(10$\bar{1}$1) CaCu5-type YNi$_5$ surface, terminated by a half-occupied layer of Ni, with Ni and YNi$_2$ beneath by r2SCAN => out-of-plane displacement of outer nickel atoms (positive away from the slab centre) -0.12 Å
(010) TeSO$_5$ surface (P$\bar{1}$, No. 2), terminated by a half-occupied layer of O, with a half-occupied layer of O, a half-occupied layer of O and O beneath by r²SCAN+rVV10 => out-of-plane displacement of outer oxygen atoms (positive away from the slab centre) -0.07 Å
(01$\bar{1}$8) ZrNb$_3$C$_4$ surface (R$\bar{3}$m, No. 166), ZrNb$_3$C$_4$-terminated, with ZrNb$_3$C$_4$ beneath by r2SCAN => out-of-plane displacement of outer carbon atoms (positive away from the slab centre) 0.02 Å, out-of-plane displacement of outer niobium atoms (positive away from the slab centre) -0.16 Å, out-of-plane displacement of outer zirconium atoms (positive away from the slab centre) 0.00 Å
(010) Na$_2$Ir(OH)$_6$ surface (P$\bar{1}$, No. 2), H-terminated, with O beneath by r²SCAN+rVV10 => out-of-plane displacement of outer hydrogen atoms (positive away from the slab centre) 0.33 Å
(100) Ta$_2$O$_5$ surface (C2/m, No. 12), O-terminated, with TaO beneath by r2SCAN => out-of-plane displacement of outer oxygen atoms (positive away from the slab centre) -0.16 Å
(100) C15 GdFe$_2$ surface (Fd$\bar{3}$m, No. 227), terminated by a half-occupied layer of Fe, with Gd beneath by r2SCAN => out-of-plane displacement of outer iron atoms (positive away from the slab centre) -0.24 Å
(110) orthorhombic Bi$_2$SiO$_5$ surface (Cmc2$_1$, No. 36), Bi-terminated, with O beneath by r2SCAN => out-of-plane displacement of outer bismuth atoms (positive away from the slab centre) 0.17 Å
($\bar{1}$13) Ba$_4$ZrN$_4$ surface (P$\bar{1}$, No. 2), BaN-terminated, with Ba$_2$ZrN$_2$, BaN and BaN beneath by r2SCAN => out-of-plane displacement of outer barium atoms (positive away from the slab centre) -0.26 Å, out-of-plane displacement of outer nitrogen atoms (positive away from the slab centre) -0.59 Å
CeIr2Si (I41/amd), (103) surface, ending in Ce over Ir, Ce and Si by r2SCAN => out-of-plane displacement of outer cerium atoms (positive away from the slab centre) -0.25 Å
LaSi3N5 (P212121), (100) surface, ending in La (out of La2Si6) over N (out of 3 N), N, 2 N (out of 3 N), N, LaSi6 (out of La2Si6) and N by r2SCAN => out-of-plane displacement of outer lanthanum atoms (positive away from the slab centre) -0.55 Å
monoclinic SmCs3P2S8(100) slab (P21/c, #14), top layer Cs, then S by r²SCAN+rVV10 => out-of-plane displacement of outer cesium atoms (positive away from the slab centre) -0.28 Å
(001) Sc$_3$CuO surface (Cmcm, No. 63), terminated by a half-occupied layer of O, with Sc beneath by r2SCAN => out-of-plane displacement of outer oxygen atoms (positive away from the slab centre) -0.22 Å
(110) FeNi$_8$ surface (I4/mmm, No. 139), terminated by 3 Ni, with FeNi$_2$ beneath by r2SCAN => out-of-plane displacement of outer nickel atoms (positive away from the slab centre) -0.05 Å
C2H10CdCl4N2 (P21/c), (001) surface, ending in HCl over H by r²SCAN+rVV10 => out-of-plane displacement of outer chlorine atoms (positive away from the slab centre) 0.00 Å, out-of-plane displacement of outer hydrogen atoms (positive away from the slab centre) -0.02 Å
(001) BeSnAsP surface (I2$_1$2$_1$2$_1$, No. 24), terminated by a half-occupied layer of As, with BeSn beneath by r2SCAN => out-of-plane displacement of outer arsenic atoms (positive away from the slab centre) 0.02 Å
YBiO4 (C2/c), (021) surface, ending in half a plane of O over O, half a plane of O and O by r2SCAN => out-of-plane displacement of outer oxygen atoms (positive away from the slab centre) -1.07 Å
(110) Heusler LuPd$_2$In surface (Fm$\bar{3}$m, No. 225), LuPd$_2$In-terminated, with LuPd$_2$In beneath by r2SCAN => out-of-plane displacement of outer lutetium atoms (positive away from the slab centre) 0.01 Å, out-of-plane displacement of outer palladium atoms (positive away from the slab centre) -0.15 Å, out-of-plane displacement of outer indium atoms (positive away from the slab centre) 0.08 Å
(110) BaNi$_2$P$_4$ surface (I4/mmm, No. 139), terminated by a half-occupied layer of Ba, with 2 P beneath by r2SCAN => out-of-plane displacement of outer barium atoms (positive away from the slab centre) -0.37 Å
(100) orthorhombic LaFeO$_3$ surface, terminated by 2 O, with La beneath by r²SCAN+U => out-of-plane displacement of outer oxygen atoms (positive away from the slab centre) -0.28 Å
(11$\bar{2}$) Dy$_2$Al$_3$Si$_2$ surface (C2/m, No. 12), Si-terminated, with Dy$_2$Al$_3$ beneath by r2SCAN => out-of-plane displacement of outer silicon atoms (positive away from the slab centre) 0.06 Å
(100) TaW surface (C2/m, No. 12), TaW-terminated, with TaW beneath by r2SCAN => out-of-plane displacement of outer tungsten atoms (positive away from the slab centre) -0.19 Å, out-of-plane displacement of outer tantalum atoms (positive away from the slab centre) -0.04 Å
D019 MoRh3 (P63/mmc), (10-11) surface, ending in MoRh over 2 Rh by r2SCAN => out-of-plane displacement of outer molybdenum atoms (positive away from the slab centre) -0.25 Å, out-of-plane displacement of outer rhodium atoms (positive away from the slab centre) -0.11 Å
(010) BaCoP$_2$O$_7$ surface (P$\bar{1}$, No. 2), O-terminated, with O and O beneath by r²SCAN+U => out-of-plane displacement of outer oxygen atoms (positive away from the slab centre) -0.07 Å
(110) Ba$_3$Ti$_2$S$_7$ surface (I4/mmm, No. 139), terminated by a half-occupied layer of S, with Ba$_3$Ti$_2$S$_3$ beneath by r2SCAN => out-of-plane displacement of outer sulfur atoms (positive away from the slab centre) -0.16 Å
(102) BaCuSeF surface (P4/nmm, No. 129), CuF-terminated, with Ba beneath by r2SCAN => out-of-plane displacement of outer copper atoms (positive away from the slab centre) -0.59 Å, out-of-plane displacement of outer fluorine atoms (positive away from the slab centre) 0.03 Å
(010) La$_4$As$_2$O$_3$S$_6$ surface (Iba2, No. 45), terminated by a half-occupied layer of O, with LaS beneath by r2SCAN => out-of-plane displacement of outer oxygen atoms (positive away from the slab centre) -0.28 Å
(001) PbSe surface (Cmcm, No. 63), terminated by a half-occupied layer of PbSe, with PbSe beneath by r²SCAN+rVV10 => out-of-plane displacement of outer selenium atoms (positive away from the slab centre) -0.07 Å, out-of-plane displacement of outer lead atoms (positive away from the slab centre) -0.28 Å
(001) TiCoSi surface (Pnma, No. 62), Ti-terminated, with Si beneath by r2SCAN => out-of-plane displacement of outer titanium atoms (positive away from the slab centre) -0.26 Å
(0001) In$_2$VTe$_4$ surface (P$\bar{3}$m1, No. 164), Te-terminated, with In beneath by r²SCAN+rVV10 => out-of-plane displacement of outer tellurium atoms (positive away from the slab centre) 0.00 Å
(10$\bar{1}$1) NiAs-type CrSb surface (P6$_3$/mmc, No. 194), terminated by a half-occupied layer of Cr, with Sb beneath by r2SCAN => out-of-plane displacement of outer chromium atoms (positive away from the slab centre) -0.26 Å
(10$\bar{1}$0) AgZnScF$_6$ surface (P$\bar{3}$1c, No. 163), terminated by a half-occupied layer of Ag$_2$F$_4$, with ZnSc beneath by r2SCAN => out-of-plane displacement of outer fluorine atoms (positive away from the slab centre) -0.09 Å, out-of-plane displacement of outer silver atoms (positive away from the slab centre) -0.10 Å
(100) FeSnF$_4$ surface (P$\bar{1}$, No. 2), terminated by a half-occupied layer of Fe, with F beneath by r²SCAN+U => out-of-plane displacement of outer iron atoms (positive away from the slab centre) -1.26 Å